Computed values

We ran r2SCAN+D3(BJ) on YTiBr6 in R3, rhombohedral and found that its highest Γ-point phonon frequency of the simulation cell is 266.3 cm-1 and its max. atomic spin moment ms is 0.924 μ_B.

When ordered Cd0.5Hg0.5S in P3m1, trigonal ((1,1) superlattice) is calculated with PBEsol, the highest Γ-point phonon frequency of the simulation cell is 290.4 cm-1.